DFT results

trigonal K2AgIrCl6 (P-3m1), +1% uniaxial strain along [1-100] by r2SCAN meta-GGA -> strain energy Es 0.203 meV atom⁻¹, uniaxial stress (+ tensile, − compressive) 0.231 GPa
trigonal selenium (P3121), -3% biaxial strain in the (10-10) plane, other dimensions held by PBEsol+D3(BJ) -> strain energy Es 20.94 meV atom⁻¹, avg. in-plane stress (+ = tension) -5.049 GPa
orthorhombic CsPSSe2 (Immm), +1.6% uniaxial strain along [100], other dimensions held by DFT (PBEsol) -> strain energy Es 0.662 meV atom⁻¹, uniaxial stress (+ tensile, − compressive) 0.404 GPa
BSi2As (I-42d), +0.5% biaxial strain in the (100) plane by DFT (PBEsol) -> strain energy Es 0.532 meV atom⁻¹, avg. in-plane stress (+ = tension) 1.049 GPa
zinc-blende ZnSe, -1% biaxial strain in the (110) plane by DFT (PBEsol) -> strain energy Es 1.960 meV atom⁻¹, avg. in-plane stress (+ = tension) -1.230 GPa
trigonal In5AlAs2Sb4 (P3m1), +1% biaxial strain in the (0001) plane by r2SCAN meta-GGA -> strain energy Es 1.975 meV atom⁻¹, avg. in-plane stress (+ = tension) 0.974 GPa
BeCu2SiS4 (I-42m), +3% biaxial strain in the (100) plane, other dimensions held by r2SCAN+D4 -> strain energy Es 18.37 meV atom⁻¹, avg. in-plane stress (+ = tension) 5.594 GPa
scheelite SrWO4 (I41/a), +1.6% uniaxial strain along [110] by PET-MAD-S 1.6 (machine-learned potential) -> strain energy Es 1.124 meV atom⁻¹, uniaxial stress (+ tensile, − compressive) 1.521 GPa
monoclinic ordered PbSe0.8Te0.2 (C2/m), +1.5% uniaxial strain along [001], other dimensions held by r2SCAN meta-GGA -> strain energy Es 1.498 meV atom⁻¹, uniaxial stress (+ tensile, − compressive) 1.042 GPa
tetragonal Li2MgGeTe4 (I-4), +1% biaxial strain in the (001) plane by DFT (PBEsol) -> strain energy Es 0.393 meV atom⁻¹, avg. in-plane stress (+ = tension) 0.201 GPa
half-Heusler TiIrAs, +0.5% biaxial strain in the (001) plane by PET-OMAD-S+D3(BJ) (machine-learned potential) -> strain energy Es 0.433 meV atom⁻¹, avg. in-plane stress (+ = tension) 0.830 GPa
trigonal Sc2InAl3N6 (P-3m1), -0.8% biaxial strain in the (0001) plane by PET-OMAD-S (machine-learned potential) -> strain energy Es 2.160 meV atom⁻¹, avg. in-plane stress (+ = tension) -4.396 GPa
In2Si2O7 (C2/m), -2.4% uniaxial strain along [010], other dimensions held by DFT (PBEsol) -> strain energy Es 4.791 meV atom⁻¹, uniaxial stress (+ tensile, − compressive) -5.356 GPa
cubic ordered Mg0.75Zn0.25O (Pm-3m), -4.5% uniaxial strain along [111], other dimensions held by MACE-MPA-0 (machine-learned potential) -> strain energy Es 20.14 meV atom⁻¹, uniaxial stress (+ tensile, − compressive) -14.86 GPa
rhombohedral ordered Mg0.4Cd0.2Zn0.4O (R-3m), +0.75% uniaxial strain along [1-100] by r2SCAN meta-GGA -> strain energy Es 0.348 meV atom⁻¹, uniaxial stress (+ tensile, − compressive) 1.595 GPa
trigonal ordered Si0.5Ge0.5 (P3m1), +4.5% biaxial strain in the (0001) plane, other dimensions held by DFT (PBEsol) -> strain energy Es 50.47 meV atom⁻¹, avg. in-plane stress (+ = tension) 7.474 GPa
Cs2RbTlCl4 (I4/mmm), +2% uniaxial strain along [001] by r2SCAN meta-GGA -> strain energy Es 1.591 meV atom⁻¹, uniaxial stress (+ tensile, − compressive) 0.623 GPa
Ga2NAs (P3m1), +1.5% biaxial strain in the (11-20) plane, other dimensions held by SevenNet-0 (machine-learned potential) -> strain energy Es 3.115 meV atom⁻¹, avg. in-plane stress (+ = tension) 1.812 GPa
ceria (CeO2) (Fm-3m), +1.5% biaxial strain in the (111) plane by PBEsol+D3(BJ) -> strain energy Es 4.555 meV atom⁻¹, avg. in-plane stress (+ = tension) 3.765 GPa
rock-salt magnesium selenide (Fm-3m), +1.2% uniaxial strain along [001] by r2SCAN meta-GGA -> strain energy Es 0.944 meV atom⁻¹, uniaxial stress (+ tensile, − compressive) 1.207 GPa
tetragonal LiCdPTe4 (I-4), -0.8% uniaxial strain along [110] by DFT-LDA -> strain energy Es 0.091 meV atom⁻¹, uniaxial stress (+ tensile, − compressive) -0.110 GPa
L12-ordered Fe3Pt, +3% biaxial strain in the (111) plane by MACE-MPA-0 (machine-learned potential) -> strain energy Es 21.01 meV atom⁻¹, avg. in-plane stress (+ = tension) 8.130 GPa
tetragonal Mg2ScPd3 (P4/mmm), -1.5% uniaxial strain along [110] by r2SCAN meta-GGA (remark: doubtful) -> strain energy Es 1.764 meV atom⁻¹
monoclinic Cu2ZnSnSeTe3 (Cm), +1% biaxial strain in the (001) plane by HSE06 hybrid DFT -> strain energy Es 1.122 meV atom⁻¹, avg. in-plane stress (+ = tension) 0.643 GPa